DFT results

At the r2SCAN+rVV10 level, Na2InSn [P-3m1] shows a width of the hyperbolic energy window of 0.00 eV, a C* of 10, a L* value of 77, a color coordinate a* of 2, a b* (yellowness/blueness) of -9 and a minimum plasma frequency over polarization directions of 1.60 eV.